DFT results

a-SiO2 terminated by OSi(CH3)3 (2.1 nm⁻²) and OH (2.1 nm⁻²), surface C atom (bonded to 3 H, and to C of the adsorbate; 0.2 Å below the adsorbate-free surface's top heavy atom) beside reacted 2,2,6,6-tetramethyl-3,5-heptanedione (enol) (turned into C12H23O2 (with CH3 from the slab, on Si)), coverage 0.69 per nm² by PBEsol ΔSCF on r2SCAN+rVV10 geometries (remark: its lab check passed, but had no case like this; one small patch, and a learned potential made the glass; the surface is metastable, as it has a lower form; other products may be lower) -> C 1s binding energy (referenced to the vacuum level of the adsorbate-free surface, calibrated to one measured line) 288.97 eV
bare α-Al2O3(0001), C atom (in C11H10Co2O5; bonded to 3 H and C; one of 3 alike) of the adsorbed product of the step CCTBA → CO* + C11H10Co2O5* (CCTBA dissociates at its Co-C bond), coverage 0.73 per nm² by HSE06 ΔSCF on r2SCAN+rVV10 geometries (remark: its lab check passed, but had no case like this; the product may have lower forms) -> C 1s binding energy (referenced to the vacuum level of the adsorbate-free surface, calibrated to one measured line) 289.81 eV
bare wurtzite ZnO(10-10), C atom (bonded to H and 2 O, and to O of the surface) of intact adsorbed HCOOH, coverage 0.75 per nm² by HSE06 ΔSCF on r2SCAN+rVV10 geometries (remark: at best metastable, as a reacted form is lower) -> C 1s binding energy (referenced to the vacuum level of the adsorbate-free surface, calibrated to one measured line) 294.07 eV
hydroxylated m-HfO2(-111) surface with terminal OH, bridging OH and H2O coverages of 2.3, 2.3 and 2.3 nm⁻², C atom (in C4H13N2Si; bonded to 3 H and N; one of 4 alike) of the adsorbed product of the step O-H* + SiH(NMe2)3 → O-SiH(NMe2)2* + HNMe2, coverage 0.76 per nm² by PBEsol ΔSCF on r2SCAN+rVV10 geometries (remark: its lab check passed, but had no case like this; the product may have lower forms) -> C 1s binding energy (referenced to the vacuum level of the adsorbate-free surface, calibrated to one measured line) 290.21 eV
bare (0001) β-Si3N4, C atom (bonded to 2 H, O and C; C-O 1.45 Å, C-C 1.51 Å; one of 2 alike) of intact adsorbed Si(OEt)4, coverage 0.67 per nm² by r2SCAN ΔSCF on r2SCAN+rVV10 geometries (remark: its lab check passed, but had no case like this; the surface is metastable, as it has a lower form; partly dissociated, with a bond stretched by over 18%) -> C 1s binding energy (referenced to the vacuum level of the adsorbate-free surface, calibrated to one measured line) 292.07 eV
bare (111)-oriented copper surface, C atom (in C6H14N; bonded to H, N and 2 C; one of 2 alike) of the adsorbed product of the step SiH3(NiPr2) → SiH3* + NiPr2*, coverage 1.14 per nm² by PBEsol ΔSCF on r2SCAN+rVV10 geometries (remark: its lab check passed, but had no case like this; the product may have lower forms) -> C 1s binding energy (referenced to the Fermi level, calibrated to one measured line) 285.11 eV